First-principles data

compound, case, functional, remark, result
(2×1) dimer reconstruction of silicon (100) bearing one chemisorbed hydrogen atom on each dimer atom, "reaction Si-H* + SiHCl3 → Si-Cl* + SiH2Cl2 (ligand's swap with surface hydrogen), 1.18 nm² surface cell", HSE06-D3(BJ)//r2SCAN+rVV10, "its k-points omit Γ, so the gap may be too wide", "theoretical gap of the thin slab with its surface states (before the step) 2.12 eV; highest occupied level of the slab (before the step, relative to vacuum) -5.50 eV; lowest unoccupied level of the slab (before the step, relative to vacuum) -3.38 eV; theoretical gap of the thin slab with its surface states (at the transition state) 1.99 eV; theoretical gap of the thin slab with its surface states (after the step, with any gaseous product gone) 2.10 eV; highest occupied level of the slab (after the step, with any gaseous product gone, relative to vacuum) -5.72 eV"
"bare α-quartz SiO2(0001), closed by siloxane bridges", "etch step (*O)4Si + HF(g) + HF(g) → (*O)3SiF + *OH + HF(g) (HF breaking the Si-O back bond, with a second HF as the proton's relay), 1.44 nm² supercell", HSE06-D3(BJ)//r2SCAN+rVV10, one edge is a state of the slab's back, "theoretical gap of the thin slab with its surface states (before the step) 7.71 eV; highest occupied level of the slab (before the step, relative to vacuum) -9.71 eV; lowest unoccupied level of the slab (before the step, relative to vacuum) -2.00 eV; theoretical gap of the thin slab with its surface states (after the step, with any gaseous product gone) 7.43 eV; highest occupied level of the slab (after the step, with any gaseous product gone, relative to vacuum) -9.56 eV; lowest unoccupied level of the slab (after the step, with any gaseous product gone, relative to vacuum) -2.13 eV"
4H-SiC(0001) surface with each topmost Si atom terminated by one H atom, "etch step (*C)SiH3 + H(g) → *CH + SiH3(g) (H• breaking the last Si-C back bond, from the C side; once the site has reacted with 2 H2), 0.98 nm² supercell", r2SCAN+rVV10, may include the relief of strain in an etched pit; on the hexagonally stacked one of this polytype's two terraces, "theoretical gap of the thin slab with its surface states (after the step, with any gaseous product gone) 2.79 eV"
(2×1) Ge(100) with one bromine atom chemisorbed on each atom of the surface dimers, "etch step (*Ge)2(*GeBr)GeBr + Br2(g) → (*Ge)2GeBr2 + *GeBr2 (Br2 breaking the Ge-Ge dimer bond), 1.28 nm² supercell", HSE06-D3(BJ)//r2SCAN+rVV10, "its k-points omit Γ, so the gap may be too wide", "theoretical gap of the thin slab with its surface states (before the step) 1.64 eV; highest occupied level of the slab (before the step, relative to vacuum) -6.30 eV; lowest unoccupied level of the slab (before the step, relative to vacuum) -4.66 eV; theoretical gap of the thin slab with its surface states (with the products adsorbed) 1.42 eV"
amorphous Si3N4 surface terminated with 4.3 NH2 and 4.3 NH per nm², "etch step (*N)3Si(NH2) + HF(g) + NH3(g) → (*N)3SiF + NH3(g) + NH3(g) (HF replacing NH2, with NH3 as the proton's relay), reaction site: Si, initial bonds to N: 1.72, 1.75, 1.77 and 1.77 Å, bond broken: 1.72 Å, cell area: 1.16 nm²", r2SCAN+rVV10, "one patch of a glass that a learned potential made; one site of one small amorphous model; the surface is metastable, as it has a lower form", theoretical gap of the thin slab with its surface states (before the step) 3.74 eV
AlN(0001) with 75% of the top-layer Al atoms terminated by NH2 and 25% by NH3, "etch step *Al + *NH2 + HI(g) → *Al-I + NH3(g) (HI turning NH2 into NH3), 1.00 nm² supercell", HSE06-D3(BJ)//r2SCAN+rVV10, one edge is a state of the slab's back; the polar slab has an unscreened field; the saddle covers only a later part of the step; the saddle may be that of another motion, theoretical gap of the thin slab with its surface states (at the transition state) 2.36 eV
(100) surface of Si0.5Ge0.5 in the 2×1 reconstruction with one Cl at each end of every dimer, "etch step (*Ge)SiCl3 + *Ge-Cl → *Ge-*Ge + SiCl4(g), where the two that stay were already bonded before the step (SiCl4 leaving, with a neighbour's Cl; once the site has reacted with 2 HCl), Si site with initial Si-Cl bond lengths of 2.03, 2.03 and 2.04 Å and Si-Ge of 2.43 Å, cleavage of the 2.43 Å bond, 1.22 nm² surface cell", HSE06-D3(BJ)//r2SCAN+rVV10, "includes the strain of a crowded layer; its k-points omit Γ, so the gap may be too wide; may include the relief of strain in an etched pit; one random arrangement of the alloy", "theoretical gap of the thin slab with its surface states (after the step, with any gaseous product gone) 1.16 eV; highest occupied level of the slab (after the step, with any gaseous product gone, relative to vacuum) -6.06 eV; lowest unoccupied level of the slab (after the step, with any gaseous product gone, relative to vacuum) -4.90 eV"